Simulation summary

AuPd3 [I4/mmm, No. 139], at 2 GPa by GGA-PBEsol (remark: without LO-TO splitting) → ω_max(Γ) 217 cm⁻¹